Simulation summary

Compound, Symmetry, System, Theory, Remark, Result
Al2Co8MoNb, P3m1, "neutral aluminum vacancy (next to 3 Al, 12 Co and 1 Nb), 36-atom cell", r2SCAN+rVV10, -, N(E) within ~0.4 eV of EF 0.927 states/eV per atom; spin polarization around the Fermi energy -40.16 %; maximum local spin moment 1.844 μ_B
fluorite-type In2Pt, -, "tin dopant on a platinum site, 1 in 8", LDA, doubtful: it includes the strain energy of another functional's geometry, energy of substitution 1.6 eV
Cs2ZrCl4Br2, C2/m, "neutral Cs vacancy, 36-atom cell", optB88-vdW, -, net μ_spin per cell 1.002 μ_B; maximum local spin moment 0.076 μ_B
Zn8Ni4Y, C2/m, "platinum dopant on a nickel site, 1 in 8", HSE06, -, N(E) within ~0.4 eV of EF 0.384 states/eV per atom
Pt4S4Se3Te, P3m1, "neutral S vacancy (site 4 of 4), 36-atom cell, from the pure elements", HSE06, doubtful: it includes the strain energy of another functional's geometry, energy of formation 1.8 eV
CsAuSe3, C2/c, "(001) surface, 10.6 Å film", HSE06, -, E_vac − E_VBM 5.5 eV
Cd4MnSe4Te, I-4, "I substituting for Te, 1 in 4", HLE16, "doubtful: the moment doesn't fit the electron count, so bands are partly filled on this k-mesh", net μ_spin per cell 19.25 μ_B; maximum local spin moment 4.497 μ_B
WSi2C3, P3m1, "neutral carbon vacancy (next to 3 Si and 1 W), 24-atom cell", TM, -, N(E) within ~0.4 eV of EF 0.380 states/eV per atom
Ga3CoLa3Ge2, P-62m, -, PBEsol, -, N(E) within ~0.2 eV of EF 0.484 states/eV per atom; spin polarization around the Fermi energy 6.33 %; Hill shear modulus 43.10 GPa; Young's modulus (Voigt–Reuss–Hill average) 108.7 GPa; single-crystal elastic constant C11 108.8 GPa; single-crystal elastic constant C12 49.63 GPa
BeCdSe2, I-42d, "(110) surface, 6.0 Å film", SCAN, doubtful: it includes the strain energy of another functional's geometry, surface formation energy 0.5 J/m²
PdKH, Cmcm, "(100) facet, 5.4 Å film", HISS+SOC, -, EA 1.7 eV
AlZnCuY3Mg3, P-6, "neutral antisite aluminum on the magnesium sublattice, 27-atom cell", LDA, -, N(E) within ~0.4 eV of EF 0.674 states/eV per atom
Ga2InN2As, Imm2, -, HSE06, -, N(E) within ~0.4 eV of EF 0.070 states/eV per atom
Sn2InPd2Au, -, "(10-10)-cut slab, about 12 Å thick (on the ordered crystal's own axes), with Bi for the outermost Sn", HSE06, -, E_vac − EF 4.2 eV
Ir7Ta, Fm-3m, "neutral tantalum vacancy, 32-atom cell, Ir-rich", r²SCAN, doubtful, energy of formation 0.7 eV
ZrCu4S4, I-42m, "(001) facet, 16.0 Å film", LDA, doubtful: it includes the strain energy of another functional's geometry, surface formation energy 0.3 J/m²
Hf3Co2Zn3, P-62m, -, PBEsol, -, N(E) within ~0.2 eV of EF 0.658 states/eV per atom; Hill shear modulus 49.59 GPa; Young's modulus (Voigt–Reuss–Hill average) 132.9 GPa; single-crystal elastic constant C11 196.1 GPa; single-crystal elastic constant C12 98.99 GPa; single-crystal elastic constant C13 120.4 GPa
VTeSe4, C2/m, "two-dimensional (2D) nanosheet, 2 layers", r2SCAN+D3(BJ), -, N(E) within ~0.2 eV of EF 0.204 states/eV per atom; spin polarization around the Fermi energy 50.43 %; maximum local spin moment 1.543 μ_B
Al2B2Sb3As, Cm, -, rev-vdW-DF2, -, calculated energy gap 0.0 eV
AgAu2Y3, P4/mmm, "neutral yttrium vacancy (14-fold site), 24-atom cell, from the pure elements", SevenNet-0 (machine-learned potential), -, energy of formation 1.6 eV
Hg2MgSeTe2, Cm, "(010) facet, 4.5 Å film", HSE06, -, calculated energy gap 2.5 eV
Au5SrBa4, P4/mmm, "cadmium dopant on a gold site (site 1 of 3), 10% Cd", r2SCAN+SOC, -, N(E) within ~0.4 eV of EF 0.714 states/eV per atom
BiAg2BaAs, P4/nmm, "(100) facet, 9.4 Å film", HSEsol, doubtful: it includes the strain energy of another functional's geometry, surface formation energy 0.7 J/m²
In2Ag7Au3, P2/m, "tin dopant on an indium site, 1 in 4", LDA, doubtful: it includes the strain energy of another functional's geometry, energy of substitution 0.0 eV
AlCu2, I41/amd, "(001) facet, 22.2 Å film", HISS, doubtful: it includes the strain energy of another functional's geometry, surface formation energy 1.5 J/m²
ZnBeS2, Pmn21, "(100) facet, 10.8 Å film", PET-MAD-S 1.6 (machine-learned potential), -, surface formation energy 0.6 J/m²
Tl4Pd8PtNi3, I4/mmm, -, PBEsol, -, N(E) within ~0.4 eV of EF 1.026 states/eV per atom; spin polarization around the Fermi energy -28.80 %; maximum local spin moment 0.500 μ_B; excess enthalpy over a mechanical mixture of P4/mmm PtPd2Tl and P4/mmm NiPd2Tl 3.336 meV/atom
Cu2ScYO4, P-3m1, -, HSE06, -, calculated energy gap 3.8 eV
Mo2NbTa4C7, Cm, "tungsten dopant on a molybdenum site (site 1 of 2), 1 in 6", r²SCAN, -, N(E) within ~0.4 eV of EF 0.363 states/eV per atom
CrTi3CN3, R3m, "tin dopant on a titanium site (site 1 of 3), 8.33% Sn", vdW-DF-cx, -, N(E) within ~0.4 eV of EF 0.369 states/eV per atom; spin polarization around the Fermi energy 0.76 %; net μ_spin per cell 8.353 μ_B; maximum local spin moment 2.225 μ_B
brownmillerite-type C2A, -, "palladium dopant on a calcium site, 1 in 8", LDA, doubtful, calculated maximum gap around the Fermi energy 1.823 eV
Mo8W2Ta, C2/m, "(100) facet, 11.2 Å film", HSE06, -, calculated energy gap 0.0 eV